Simulation summary

HfZnAl2 (Cmmm) by WC -> volume per atom 16.2 Å3/atom
AgCu3Ga2 (P3m1) by PET-OMat-S (machine-learned potential) -> lowest zone-center optical phonon frequency (negative if imaginary) 21.20 cm^-1
ordered Cd0.6Zn0.4Se0.4Te0.6 (R3m), -0.75% biaxial strain in the (0001) plane by GGA-PBEsol -> lowest zone-center optical phonon frequency (negative if imaginary) 23.54 cm^-1
NaBaBiWO6 (F-43m) by GGA-PBEsol (remark: without LO-TO splitting) -> top zone-centre optical mode 851 cm^-1
Mg6SO3Se2 (P1) by r2SCAN+D3(BJ)-ATM -> orientationally averaged electronic relative permittivity ε_r,∞ 3.966, direction-averaged n(0) 1.992
SiCl3 (R-3) by PET-OMAD-S+D3(BJ) (machine-learned potential) (remark: without LO-TO splitting) -> top zone-centre optical mode 613 cm^-1
Y4Hf3ZrPb4 (C2/m), on the lattice of Y4Hf3ZrSb4 by HISS -> calculated band gap E_g 0.00 eV
Ti2NP (R3m), on the lattice of Ti2NAs by r²SCAN -> average nearest-neighbor distance 2.256 angstrom, ⟨d⟩ from the P site to its 6 NNs 2.550 angstrom
YZn2 (P-62m) by GGA-PBEsol -> electron-phonon resistivity at 300 K 58.3 uOhm cm
Sn3S3Se2Te (P3m1) by r2SCAN+rVV10 (remark: without LO-TO splitting) -> top zone-centre optical mode 331 cm^-1
ordered Cd0.6Hg0.4Se (I-4m2) by BLYP -> volume per atom 32.4 Å3/atom
Mg2ZnCd3O6 (P1) by MACE-MPA-0+D3(BJ) (machine-learned potential) -> isotropic shear modulus μ (Hill approximation) 27.17 GPa, Young's modulus E in the Hill approximation 75.04 GPa, ω_max(Γ) of the simulation cell 532.4 cm^-1, formation energy referenced to the Cc phases of MgZn2O3 and MgCd2O3 9.817 meV per atom, Hill-averaged Poisson ratio 0.381, v_L (polycrystal) 5.131 km s⁻¹
La2O3 (P-3m1), at 8 GPa by r²SCAN -> static dielectric constant 20.9; vs experiment: La2O3 (P-3m1) at ambient pressure: static permittivity 30 (approximate)
KAgF2 (R-3m) by SevenNet-l3i5 (machine-learned potential) -> volume per atom 23.2 Å3/atom
Ca2Co2BSi (Immm), -1% biaxial strain in the (100) plane by HSE -> calculated band gap E_g 0.00 eV
SnPbInI7 (Cm) by PET-OMAD-S (machine-learned potential) -> isotropic shear modulus μ (Hill approximation) 7.75 GPa, Young's modulus E in the Hill approximation 19.65 GPa, Hill-averaged Poisson ratio 0.267, v_L (polycrystal) 2.032 km s⁻¹, S-wave velocity of the polycrystalline material 1.145 km s⁻¹, Debye temperature (elastic) 113.5 K